Simulation summary

| crystal | symmetry | system | method | remark | result | lab value |
|---|---|---|---|---|---|---|
| CuAu-ordered GaAlAs₂ | - | Sr_{Al}, alloy with an ordered atomic arrangement | DD-RSH-CAM | a lower state may be missing; a charge may not be stable; this method missed its lab check | charge-state transition level (+/0) referenced to the VBM 0.02 eV; donor ionization energy (+/0) 1.99 eV | - |
| MgZn7Se8 | F-43m | Al on Mg's site, an ordered alloy | r2SCAN with HSE06 band edges + a hydrogenic model with r2SCAN's band mass | the host's gap may be too narrow; this method missed its lab check | charge-state transition level (+/0) referenced to the VBM 2.47 eV; donor ionization energy (+/0) 0.02 eV | - |
| 4H-carborundum | No. 186 | C_{Si}-Cl_{C} associate, hexagonal (h) C site and quasicubic (k) Si site, spin moment 1 μB (q = +2) and 0 μB (q = +1), metastable at q = +2 | DD-r2SCAN | - | charge-state transition level (2+/+) referenced to the VBM 2.20 eV; charge-state transition level (2+/+) under the CBM 1.31 eV | - |
| an extra Y atom in amorphous SiOCN with 11% H | - | mean over cells' lowest sites | r2SCAN+rVV10 on r2SCAN geometries | not checked against measurements; the glass is a bond-switching model; charge or spin leaves the guest in some cells | charge-state transition level (+/0) referenced to the VBM 3.37 eV | - |
| monoclinic gallium sesquioxide | - | N_{O}-V_{Ga} associate, Ga site with 4 O neighbours at a mean 1.84 Å and O site with 3 Ga neighbours at a mean 1.87 Å, magnetic moment 1 μ_B at q = -1 and 0 μ_B at q = -2, metastable configuration at q = -2 | DD-r2SCAN | one charge is never the lowest (negative U) | charge-state transition level (-/2-) referenced to the VBM 4.70 eV; charge-state transition level (-/2-) under the CBM 0.84 eV | - |
| galena (lead monosulfide) | No. 225 | Rh_{Pb} | G0W0 from r2SCAN + r2SCAN+rVV10 relaxation energies | spin-orbit coupling matters here, and is left out; less sure for a partly filled d or f shell; a charge may not be stable; not converged with the cell's size; not checked against measurements | charge-state transition level (2-/3-) referenced to the VBM 0.99 eV | - |
| rhombohedral lithium metaniobate | No. 161 | Agᵢ | DD-RSH-CAM | a lower state may be missing; less sure for a partly filled d or f shell; an unsure finite-size correction; a charge may not be stable; this method missed its lab check | charge-state transition level (5+/4+) referenced to the VBM 1.48 eV; charge-state transition level (5+/4+) under the CBM 4.71 eV | - |
| 2H-MoSe2 | P63/mmc | Sc on Mo's site | r2SCAN+rVV10 with HSE06 band edges | less sure for a partly filled d or f shell; this method missed its lab check | acceptor ionization energy (0/-) 0.34 eV; charge-state transition level (0/-) under the CBM 1.05 eV; charge-state transition level (-/2-) referenced to the VBM 0.80 eV; charge-state transition level (-/2-) under the CBM 0.59 eV | - |
| Pt adatom defect on a suspended 1T-ZrS₂ monolayer | - | - | HSE | at one charge the adatom has sunk in, nearly as a split interstitial; such values missed their lab check | charge-state transition level (2+/0) referenced to the VBM 0.42 eV; charge-state transition level (2+/0) under the CBM 1.63 eV; defect level ε(+2/0) with respect to the vacuum level -6.69 eV | - |
| monoclinic zirconium(IV) oxide | No. 14 | Zrᵢ, N↑ − N↓ equivalent to 1 μB at q = +1 and 0 μB at q = 0 | r²SCAN | this method missed its lab check | charge-state transition level (+/0) referenced to the VBM 3.69 eV; donor ionization energy (+/0) 0.46 eV | - |
| InAl₃P₄ | No. 215 | Nb_{Al}, alloy with an ordered atomic arrangement | DD-RSH-CAM | less sure for a partly filled d or f shell; a charge may not be stable | charge-state transition level (2+/+) referenced to the VBM 0.30 eV; charge-state transition level (2+/+) under the CBM 2.25 eV | - |
| quartz (silicon(IV) oxide) | No. 154 | Ge_{Si}-Sn_{Si} associate, N↑ − N↓ equivalent to 1 μB at q = -1 and 0 μB at q = -2 | HISS | the same atoms are lower as another defect; this method missed its lab check | charge-state transition level (-/2-) referenced to the VBM 7.28 eV; charge-state transition level (-/2-) under the CBM 1.70 eV | - |
| disilicon dinitride oxide | No. 36 | N_{O}-V_{O} associate, lowest-energy configuration for each charge state | r²SCAN | its two charges lie on unlike sites or axes; not checked against measurements | charge-state transition level (+/0) referenced to the VBM 1.17 eV; pressure coefficient of the (+1/0) transition level relative to the valence band maximum -85 meV/GPa; d(EC − ET)/dp, +1/0 level 151 meV/GPa | - |
| bixbyite scandium sesquioxide | - | Wᵢ | r2SCAN with HSE06 band edges | a lower state may be missing; spin-orbit coupling matters here, and is left out; less sure for a partly filled d or f shell; an unsure finite-size correction; the host's gap may be too narrow | charge-state transition level (6+/5+) referenced to the VBM 1.47 eV; charge-state transition level (6+/5+) under the CBM 4.22 eV; charge-state transition level (5+/4+) referenced to the VBM 1.85 eV; charge-state transition level (5+/4+) under the CBM 3.84 eV; charge-state transition level (4+/3+) referenced to the VBM 2.32 eV; charge-state transition level (4+/3+) under the CBM 3.38 eV | - |
| Ni interstitial in a-Y₂O₃ | - | mean over the most stable site of each cell | HSE06 on r2SCAN geometries | not checked against measurements; a learned potential made the glass | charge-state transition level (3+/2+) referenced to the VBM 0.66 eV; charge-state transition level (2+/+) referenced to the VBM 2.51 eV | - |
| cubic diamond (carbon) | - | Pt_{C}, N↑ − N↓ equivalent to 1 μB at q = +1 and 0 μB at q = 0 | HISS | the spin is unsure; this method missed its lab check | charge-state transition level (+/0) referenced to the VBM 2.73 eV; donor ionization energy (+/0) 3.29 eV | - |
| InAl₃As₄ | No. 215 | Rh_{In}, alloy with an ordered atomic arrangement | DD-RSH-CAM | less sure for a partly filled d or f shell; a charge may not be stable | charge-state transition level (2+/+) referenced to the VBM 0.08 eV; charge-state transition level (2+/+) under the CBM 2.17 eV; charge-state transition level (-/2-) referenced to the VBM 2.12 eV; charge-state transition level (-/2-) under the CBM 0.14 eV | - |
| MgZn₃Se₄ | No. 215 | P_{Mg}, alloy with an ordered atomic arrangement | r2SCAN with HSE06 band edges | a charge may not be stable; the host's gap may be too narrow | charge-state transition level (2+/+) referenced to the VBM 0.60 eV; charge-state transition level (2+/+) under the CBM 2.03 eV | - |
| wurtzite ZnO | P63mc | Au on Zn's site, net spin 1 μB at charge 0 and 0 μB at charge -1 | HISS | this method missed its lab check | acceptor ionization energy (0/-) 2.04 eV; charge-state transition level (0/-) under the CBM 1.42 eV | ZnO (P63mc): defect level above the valence band = 0.45 eV (for Au, acceptor, photoluminescence), defect level above the valence band = 450 meV (for Au, acceptor, approximate) |
| luzonite Ga₃AlAs₄ | - | Agᵢ, alloy with an ordered atomic arrangement | HSE | a lower state may be missing; the guest may have taken a host atom's site; less sure for a partly filled d or f shell; this method missed its lab check | charge-state transition level (+/-) referenced to the VBM 1.51 eV; charge-state transition level (+/-) under the CBM 0.16 eV | - |
| alpha-gallium mononitride | - | As_{N}-Zn_{Ga} associate, lowest-energy configuration for each charge state | HSE | the spin is unsure; not checked against measurements | charge-state transition level (+/0) referenced to the VBM 0.47 eV; pressure coefficient of the (+1/0) transition level relative to the valence band maximum 3 meV/GPa; d(EC − ET)/dp, +1/0 level 35 meV/GPa | - |
| Mg₃CdTe₄ | No. 215 | Pd_{Mg}, alloy with an ordered atomic arrangement | G0W0 from r2SCAN + r2SCAN+rVV10 relaxation energies | spin-orbit coupling matters here, and is left out; less sure for a partly filled d or f shell; the host's gap may be too narrow; not converged with the cell's size; not checked against measurements | charge-state transition level (-/2-) referenced to the VBM 2.85 eV | - |
| isolated Al adatom on an unsupported GaTe monolayer | - | - | r2SCAN+rVV10 + spin-orbit coupling | the same atoms are lower as another defect; such values missed their lab check | charge-state transition level (+/0) referenced to the VBM 1.20 eV; donor ionization energy (+/0) 0.51 eV; defect level ε(+1/0) with respect to the vacuum level -4.21 eV | - |
| zinc-blende SiGe | - | P_{Ge}-V_{Si} associate, alloy with ordered site occupancy, spin-only moment 1 μ_B at charge state 0, 2 μ_B at charge state -1 | HSE | the spin is unsure | acceptor ionization energy (0/-) 0.47 eV; charge-state transition level (0/-) under the CBM 0.62 eV | - |